formula, case, method, remark, "segregation energy at the most stable site, relative to an interstitial site in bulk CoSi (negative = favourable) [eV]"
interstitial H at the B20 CoSi(001)/Ti-terminated TiN(111) interface, "1 solute per 1.15 nm², 6:15 surface unit cell match, twist angle 0°, TiN strain 1.5% and -2.4%", r²SCAN, "not checked against measurements; an idealized interface, with no sites tried inside the TiN; the host has moments that may be an artifact; the interface was relaxed in a higher electronic state", -1.07
interstitial N at the coincidence interface of B20 CoSi(001) with Ti(0001), "interfacial solute density of one atom per 1.15 nm², 6:15 surface cells in coincidence at 0°, titanium layer strained by 3.4% and -0.5%", GGA-PBEsol, "not checked against measurements; an idealized interface, with no sites tried inside the Ti; the partner has distorted; the interface was relaxed in a higher electronic state", -5.60